GeNi₂Si₃Ti₄ [Amm2]
functional: MACE-MPA-0 (machine-learned potential)
remark: without LO-TO splitting
highest zone-center phonon frequency: 384 cm⁻¹

Co₃Cr [Pmmn]
functional: MACE-MPA-0 (machine-learned potential)
remark: without LO-TO splitting
highest zone-center phonon frequency: 237 cm⁻¹

C26H28N4O2 [P21/c], at 1 GPa
functional: HSE06+D3(BJ)
remark: without LO-TO splitting
highest zone-center phonon frequency: 3289 cm⁻¹

Ti2MoRuN4 [P-6m2]
functional: PBEsol
remark: without LO-TO splitting
highest zone-center phonon frequency: 621 cm⁻¹

Co4P6N12O [I-43m]
functional: PET-OMat-S (machine-learned potential)
remark: not the ground state; without LO-TO splitting
highest zone-center phonon frequency: 1073 cm⁻¹

Ta₅V₄ [I4/mmm]
functional: PET-OMat-S (machine-learned potential)
remark: without LO-TO splitting
highest zone-center phonon frequency: 224 cm⁻¹

YBi [Pm-3m]
functional: MACE-MPA-0 (machine-learned potential)
remark: without LO-TO splitting
highest zone-center phonon frequency: 85 cm⁻¹

GeO₄Si [P-42₁m], (100)-plane biaxial strain: +0.8%
functional: PBEsol
remark: without LO-TO splitting
highest zone-center phonon frequency: 864 cm⁻¹

Pd₆SbTe₂ [I4mm]
functional: PET-OMat-S (machine-learned potential)
remark: without LO-TO splitting
highest zone-center phonon frequency: 193 cm⁻¹

HfNb₂Ru₆Ta₃ [P4mm]
functional: PBEsol
remark: without LO-TO splitting
highest zone-center phonon frequency: 215 cm⁻¹

Mo₄Nb₅ [P-3m1]
functional: PBEsol
remark: without LO-TO splitting
highest zone-center phonon frequency: 249 cm⁻¹

BiLaO₂Sm [P4/mmm]
functional: MACE-MPA-0 (machine-learned potential)
remark: without LO-TO splitting
highest zone-center phonon frequency: 455 cm⁻¹

CoFeTi₂ [P4/mmm]
functional: PBEsol
remark: without LO-TO splitting
highest zone-center phonon frequency: 345 cm⁻¹

Cr₂GeNi [P4/mmm]
functional: PBEsol
remark: without LO-TO splitting
highest zone-center phonon frequency: 315 cm⁻¹

SSe₂TeZn₄ [Pmm2], pressurized to 2 GPa
functional: PBEsol
remark: without LO-TO splitting
highest zone-center phonon frequency: 315 cm⁻¹

As₅P, 2D form, in-plane strain: +1.5%, biaxial
functional: PBEsol
remark: without LO-TO splitting
highest zone-center phonon frequency: 363 cm⁻¹

Ir₃Mo₂Ni₃ [P-6m2]
functional: PET-OMat-S (machine-learned potential)
remark: without LO-TO splitting
highest zone-center phonon frequency: 235 cm⁻¹

C₃H₂₀Cl₂N₂O₅Pt [P-1], pressurized to 0.5 GPa
functional: rVV10
remark: without LO-TO splitting
highest zone-center phonon frequency: 3605 cm⁻¹

AgAu₄Sb [Cmmm]
functional: PET-MAD-S 1.6 (machine-learned potential)
remark: without LO-TO splitting
highest zone-center phonon frequency: 129 cm⁻¹

Hf₂Mo [C2/m]
functional: PBEsol
remark: without LO-TO splitting
highest zone-center phonon frequency: 195 cm⁻¹

CaMgCu4O6 [Pmm2]
functional: PET-OMat-S (machine-learned potential)
remark: without LO-TO splitting
highest zone-center phonon frequency: 583 cm⁻¹

C16H12N2O8PtS4 [P-1], at 6 GPa
functional: HSE06+D3(BJ)
remark: doubtful: the cell isn't fully relaxed; without LO-TO splitting
highest zone-center phonon frequency: 3305 cm⁻¹

Mn₂PdPt [Pmmm]
functional: PET-OMat-S (machine-learned potential)
remark: not the ground state; without LO-TO splitting
highest zone-center phonon frequency: 238 cm⁻¹

Mg₃SeTe₂ [P-3m1]
functional: PBEsol
remark: without LO-TO splitting
highest zone-center phonon frequency: 289 cm⁻¹

CuN2 [R-3m]
functional: r2SCAN+D3(BJ)
remark: without LO-TO splitting
highest zone-center phonon frequency: 349 cm⁻¹

AsIrTe [Pmn2₁]
functional: PBEsol
remark: without LO-TO splitting
highest zone-center phonon frequency: 272 cm⁻¹

C₂H₆Zn [P2₁/c], pressurized to 2 GPa
functional: MACE-MPA-0+D3(BJ) (machine-learned potential)
remark: doubtful: it relaxed to a cell whose proportions differ from the given one's by over 8%; without LO-TO splitting
highest zone-center phonon frequency: 3034 cm⁻¹

Sr2UP2O10 [C2/m]
functional: MACE-MPA-0 (machine-learned potential)
remark: without LO-TO splitting
highest zone-center phonon frequency: 1081 cm⁻¹

CuGe₂SSe₂ [P3m1]
functional: PET-MAD-S 1.6 (machine-learned potential)
remark: without LO-TO splitting
highest zone-center phonon frequency: 240 cm⁻¹

CdS₃SeZn₃ [Cm]
functional: PBEsol
remark: without LO-TO splitting
highest zone-center phonon frequency: 319 cm⁻¹

Bi₃Mn₄ [C2/m]
functional: PBEsol
remark: without LO-TO splitting
highest zone-center phonon frequency: 247 cm⁻¹

MnPt10 [C2/m]
functional: PET-OMat-S (machine-learned potential)
remark: without LO-TO splitting
highest zone-center phonon frequency: 199 cm⁻¹